Calculated properties

Q: What does r2SCAN+U give for brannerite-type MnV$_2$O$_6$?
A: The compression modulus is 78 GPa.

Task: estimate the DFT (PBEsol) result for Cs$_2$Ni$_2$Cu$_4$P$_5$ (I4/mmm).
Answer: compression modulus 52 GPa